[r2SCAN meta-GGA] Ca2FeVO6 in P21/c: Curie Weiss temperature = -232 K
[r²SCAN+rVV10] Tl₄Br₃F₂ in C2/m: volume = 27.5 Å³/atom
[r²SCAN with spin–orbit coupling] CsLiThS₃ in Cmcm: valence spin splitting = 0.00 meV, valence spin splitting coefficient α = 0.00 eV Å, conduction spin splitting = 0.00 meV, conduction spin splitting coefficient α = 0.00 eV Å
[r²SCAN+U+rVV10] FeBrCl₂ in Imma: magnetic moment = 0.00 μB/atom
[r2SCAN meta-GGA] Nb₄ZnB in P4/mcc: unscreened plasma energy of free electrons = 3.40 eV, least unscreened plasma energy over polarisations = 3.12 eV, lowest plasmon = 19.52 eV, sunlight absorbed by an opaque piece = 39 %, daylight through a 10 nm film = 17 %, width of hyperbolic range = 0.00 eV
[r2SCAN meta-GGA] LaCo₂Ru in R3m: states at the Fermi level per eV per atom of its element (La 5d) = 0.21, states at the Fermi level per eV per atom of its element (La 4f) = 0.033, states at the Fermi level per eV per atom of its element (Co 3d) = 0.57, states at the Fermi level per eV per atom of its element (Ru 4d) = 0.63
[r2SCAN meta-GGA] AgPd₂(PO₄)₂ in Fddd: elastic constant (C11) = 154 GPa, elastic constant (C12) = 58.2 GPa, elastic constant (C13) = 58.5 GPa, elastic constant (C22) = 109 GPa, elastic constant (C23) = 72.1 GPa, elastic constant (C33) = 209 GPa
[r²SCAN+rVV10] Na2TbYSe4 in P2/m: electron density of states mass = 1.3 m_e, effective density of conduction states at 300 K = 3.6e+19 per cm³, distance to the next conduction band = 0.00 eV, hole mass = 0.78 m_e, hole density of states mass = 1.5 m_e, effective density of valence states at 300 K = 4.7e+19 per cm³